First-principles data

With r2SCAN, we obtain for Y3AuAl3 [Cmcm] a formation energy from the elements of -0.59 eV atom⁻¹.
Calculations on tetragonal CuHg2AlS4 [I-42m, #121] with r2SCAN yield a formation energy from the elements of -0.57 eV atom⁻¹.
Calculations on cubic Ti3TlN [Pm-3m, #221] with r2SCAN yield a formation energy from the elements of -0.86 eV atom⁻¹.
Calculations on orthorhombic LaPtGeSi [Cmcm, #63] with r2SCAN yield a formation energy from the elements of -1.11 eV atom⁻¹.
With r2SCAN, we obtain for orthorhombic SrPdIn4 [Cmcm, #63] a formation energy from the elements of -0.55 eV atom⁻¹.
Calculations on trigonal Hf2C [P-3m1, #164] with r2SCAN yield a formation energy from the elements of -0.73 eV atom⁻¹.
Calculations on triclinic CsS3 [P-1, #2] with r2SCAN yield a formation energy from the elements of -0.67 eV atom⁻¹.
Calculations on monoclinic Na2CrF4 [P21/c, #14] with HSE06 yield a formation energy from the elements of -2.83 eV atom⁻¹.
Calculations on tetragonal Al2SiTe [I-42d, #122] with HSE06 yield a formation energy from the elements of -0.22 eV atom⁻¹.
Calculations on tetragonal Hf2ZrSiO8 [I-42m, #121] with r2SCAN yield a formation energy from the elements of -3.56 eV atom⁻¹.
With r2SCAN+rVV10, we obtain for KNb5Te8 [C2/m] a formation energy from the elements of -0.61 eV atom⁻¹.
With r2SCAN+rVV10, we obtain for perovskite BaZrS3 a formation energy from the elements of -2.16 eV atom⁻¹.
Calculations on Ta4Co2C [Fd-3m] with r2SCAN yield a formation energy from the elements of -0.39 eV atom⁻¹.
Calculations on trigonal Mg2Ga2Te5 [P-3m1, #164] with rev-vdW-DF2 yield a formation energy from the elements of -0.53 eV atom⁻¹.
With optB88-vdW, we obtain for trigonal AlSiTe3 [P-31m, #162] a formation energy from the elements of -0.27 eV atom⁻¹.
Calculations on orthorhombic CaMn2O4 [Pbcn, #60] with r2SCAN+U yield a formation energy from the elements of -2.41 eV atom⁻¹.
Calculations on tetragonal Ag3Hg2In3Te8 [P-4, #81] with r2SCANh yield a formation energy from the elements of -0.38 eV atom⁻¹.
With r2SCAN, we obtain for tetragonal Ti4ON [I41md, #109] a formation energy from the elements of -1.70 eV atom⁻¹.
Calculations on orthorhombic KCuZrSe3 [Cmcm, #63] with r2SCAN yield a formation energy from the elements of -1.33 eV atom⁻¹.
Calculations on AgCuZnSiTe4 [I-4] with r2SCAN yield a formation energy from the elements of -0.21 eV atom⁻¹.
Calculations on cryolite-type Na3CuF6 with r2SCAN+U yield a formation energy from the elements of -2.51 eV atom⁻¹.
Calculations on CdSnP2 chalcopyrite with r2SCANh yield a formation energy from the elements of -0.19 eV atom⁻¹. Experiment gives it a formation enthalpy of -89.8 kJ/mol.
With r2SCAN+rVV10, we obtain for Na2MgSnS4 [C2] a formation energy from the elements of -1.17 eV atom⁻¹.
Calculations on CaLaAl3O7 [P21] with HSE06 yield a formation energy from the elements of -3.28 eV atom⁻¹.
With r2SCAN, we obtain for tetragonal Ag2BeGeO4 [I-4, #82] a formation energy from the elements of -1.47 eV atom⁻¹.
Calculations on CaCoSi2 [P21/m] with r2SCAN yield a formation energy from the elements of -0.53 eV atom⁻¹.
Calculations on tetragonal NaPb4S5 [I4/m, #87] with r2SCAN+rVV10 yield a formation energy from the elements of -0.73 eV atom⁻¹.
With r2SCAN, we obtain for monoclinic Co4MnS8 [C2/m, #12] a formation energy from the elements of -0.53 eV atom⁻¹.
With r2SCAN0, we obtain for tetragonal LiMgGaF6 [P42nm, #102] a formation energy from the elements of -3.40 eV atom⁻¹.
Calculations on Ni3Si [Pm-3m] with r2SCAN yield a formation energy from the elements of -0.44 eV atom⁻¹. When it is measured, the formation enthalpy is -149 kJ/mol (298 K).
With r2SCAN+rVV10, we obtain for tetragonal Hg2Cd2ZnTe5 [I-4m2, #119] a formation energy from the elements of -0.37 eV atom⁻¹.
With r2SCAN+rVV10, we obtain for tetragonal Cd5OS4 [I-4m2, #119] a formation energy from the elements of -0.84 eV atom⁻¹.